Simulation summary

Q: What does DD-PBE0 give for nitrogen substituting for oxygen in amorphous InGaZnO4 generated with a cooling rate of 3 K/ps (O site originally coordinated by Zn (1.97 Å) and three In (2.10, 2.27 and 2.45 Å)) (remark: a learned potential made the glass; not checked against measurements, and a related check on crystals missed; a single hole may be bound too weakly; one site in one model)?
A: The effective electron correlation energy (U) is 0.21 eV.